crystal & case & method & remark & result \\
\hline
α-cristobalite SiO$_2$(101) surface with a single-silanol density of 4.9 nm⁻² & reaction O-Co(acac)2* + H2O → O-Co(OH)(acac)* + Hacac (co-reactant's ligand exchange; following O-H* + Co(acac)3 → O-Co(acac)2* + Hacac; the grafted Co is bonded to one O and one OH of the surface), surface cell area 1.63 nm² & RPBE//r²SCAN+rVV10 & r2SCAN+rVV10 missed its lab check on barriers; a lower path may exist; a spin crossing wasn't calculated & activation barrier (from the adsorbed state) 1.15 eV; reverse barrier (from the adsorbed products) 0.01 eV \\
Si(110), with one F on each top Si atom & etch step Cl2(g) → Cl (on a further Si and its neighbour Si) + Cl (on the site's own Si), with the surface's Si-Si parted (the first reaction of Cl2 near the Si-Si chain bond of (*Si)(*SiF)2SiF), 1.25 nm² cell & RPBE//r²SCAN+rVV10 & r2SCAN+rVV10 missed its lab check on barriers; a higher saddle may lie on the way; another bond may react more easily & activation barrier (from the adsorbed state) 1.04 eV; transition-state energy (relative to the separated reactants) 1.27 eV; reverse barrier 1.13 eV; overall barrier (largest rise from any state to a later one) 1.27 eV \\
bare Cu2O(111) & etch step CF4(g) → CF3 (near the surface, with no covalent bond to it) + F (on 1 Cu), with the surface's Cu-Cu and Cu-Cu formed (CF4 breaking its C-F bond), 1.24 nm² cell & RPBE//r²SCAN+rVV10 & not checked against measurements; the surface is metastable, as it has a lower form & activation barrier (from the adsorbed state) 1.49 eV; transition-state energy (relative to the separated reactants) 1.75 eV; reverse barrier -0.07 eV; overall barrier (largest rise from any state to a later one) 1.81 eV \\
H-saturated Ge(100)-(2×1) dimer surface, one H per dimer atom & reaction Ge-H* + Si2Cl6 → Ge-Si(SiCl3)Cl2* + HCl (ligand exchange on a hydrogen-ended surface; SiCl3 = trichlorosilyl), surface cell area 1.28 nm² & RPBE//r²SCAN+rVV10 & not checked against measurements & activation barrier (from the adsorbed state) 1.80 eV; transition-state energy (relative to the separated reactants) 2.44 eV; reverse barrier (from the adsorbed products) 1.00 eV; overall barrier (largest rise from any state to a later one, desorption included) 2.44 eV \\
hydroxylated wz-ZnO ((10-10)) with surface densities of 3.0 terminal OH, 3.0 bridging OH and 3.0 H$_2$O per nm² & reaction O-H* + ZrCp(NMe2)3 → O-Zr(C5H5)(NMe2)2* + HNMe2 (first ligand exchange), surface cell area 1.34 nm² & r²SCAN+rVV10 & this method missed its lab check on barriers; a higher saddle may lie on the way; the saddle covers only a later part of the step; the saddle may be that of another motion & activation barrier (from the start of the path) 0.40 eV; transition-state energy (relative to the separated reactants) -1.16 eV; overall barrier (largest rise from any state to a later one, desorption included) 0.40 eV \\
clean (110) surface of GaP & etch step CH3Cl(g) → CH3 (on 1 P) + Cl (on 1 Ga) (CH3Cl breaking its C-Cl bond), surface unit cell of 1.25 nm² & HSE06-D3(BJ)//r²SCAN+rVV10 & not checked against measurements & activation barrier (from the adsorbed state) 0.78 eV; transition-state energy (relative to the separated reactants) 0.15 eV; reverse barrier 2.05 eV; overall barrier (largest rise from any state to a later one) 0.78 eV \\
ScF$_3$(100), fivefold site & ligand transfer F* + TiCl4 → Cl* + TiFCl3, which hands Cl to a top Sc atom (originally bonded to 5 F; already with 1 Cl in place of as many F), surface unit cell of 1.62 nm² & rev-vdW-DF2//r²SCAN+rVV10 & r2SCAN+rVV10 missed its lab check on barriers; a higher saddle may lie on the way; a lower path may exist; other bonds change too; the products lie above the transition state; the saddle covers only part of the step & activation barrier (from the adsorbed state) 0.10 eV; transition-state energy (relative to the separated reactants) -0.82 eV; overall barrier (largest rise from any state to a later one, desorption included) 1.24 eV \\
(2×1) phase of Cl-covered Ge(001) & reaction Sn (second layer) + Ge (top layer) → Sn (top layer) + Ge (second layer) (direct exchange between the top two layers; the two bonded atoms swap places directly, with no adatom or vacancy to help), surface cell area 2.56 nm² & HSE06-D3(BJ)//r²SCAN+rVV10 & not checked against measurements; a structure isn't fully relaxed; its electronic state is in doubt & activation barrier 2.54 eV; reverse barrier 2.74 eV \\
4H-SiC(11-20) passivated with hydrogen except at the sites involved & reaction SiCl2(g) + CH3* → CH2(SiHCl2)* (insertion in a surface bond) at a surface Si atom, with H bound to one C next to the site, in a cell of 1.07 nm² & HSE06-D3(BJ)//r²SCAN+rVV10 & not checked against measurements; a higher saddle may lie on the way & activation barrier (from the adsorbed state) 2.29 eV; transition-state energy (relative to the separated reactants) 1.42 eV; reverse barrier 3.39 eV; overall barrier (largest rise from any state to a later one) 2.29 eV \\
silicon (amorphous, hydrogenated, 10 at.% H, cell formula H$_{12}$Si$_{108}$) & reaction Si-H + CH3OH → Si-OCH3 + H2 of one molecule with one Si-H bond, typical-bond average, N = 3 & PBE0-D3(BJ) on r²SCAN+rVV10 geometries & barely checked against measurements; a learned potential made the glass; probably about 0.2 eV too low, to judge by coupled cluster on molecules & activation barrier (from the molecule's lowest state beside the bond) 2.32 eV \\
bare β-Si3N4(0001) & reaction ZrCl4 → ZrCl3* + Cl* (dissociative adsorption), 1.50 nm² surface cell & r²SCAN+rVV10 & this method missed its lab check on barriers; a higher saddle may lie on the way; other bonds change too & activation barrier (from the adsorbed state) 2.20 eV; transition-state energy (relative to the separated reactants) -3.76 eV; reverse barrier 2.20 eV \\
bare GaSb(110) & etch step *SbH2 + *SbH → *Sb + SbH3(g) (SbH3 forming from SbH2 and a neighbouring SbH; once the site has reacted with 3 HBr), 1.58 nm² cell & RPBE//r²SCAN+rVV10 & not checked against measurements; the initial surface may have a lower form; the path doesn't form the gaseous product & activation barrier 1.28 eV \\